Computed values

Crystal & Symmetry & Case & Functional & Remark & top zone-centre optical mode [cm-1] \\
\hline
Zn₂Ag₄Si₂Se₃S₅ & P1 & - & DFT (r2SCAN) & without LO-TO splitting & 507 \\
Pd₂HfP₂ & P3̄m1 & - & SevenNet-0 (machine-learned potential) & without LO-TO splitting & 287 \\
SnPb₄Te₅ & R3̄m & biaxially strained by -1% in the (0001) plane & GFN1-xTB (tight binding) & without LO-TO splitting & 195 \\
Cu₈Ru & I4/mmm & external pressure of 9 GPa & PET-MAD-S 1.6 (machine-learned potential) & without LO-TO splitting & 257 \\
Cs₂TeCl₄I₂ & I4/mmm & external pressure of 3 GPa & DFT (r2SCAN) & without LO-TO splitting & 279 \\
TiNi2 & Fd-3m & -1.6% uniaxial strain along [001] & DFT (r2SCAN) & without LO-TO splitting & 417 \\
R-12 (CCl₂F₂) & Fdd2 & external pressure of 6 GPa & DFT (LDA) & doubtful: it relaxed to a cell whose proportions differ from the given one's by over 8%; without LO-TO splitting & 1093 \\
Al₄As₃Sb & Pmm2 & biaxially strained by -0.5% in the (001) plane & DFT (r2SCAN) & without LO-TO splitting & 383 \\
BiCa₃BrCl₂ & P4/mmm & - & vdW-DF2 & without LO-TO splitting & 242 \\
BiBaO₂I & I4mm & strained +4.5% in shear between [100] and [001] & DFT (PBEsol) & without LO-TO splitting & 395 \\
Cu₂YCaGe₂ & P3̄m1 & - & DFT (PBEsol) & without LO-TO splitting & 229 \\
Ba3Ga3Ge2SbO14 & P321 & - & DFT (r2SCAN) & without LO-TO splitting & 826 \\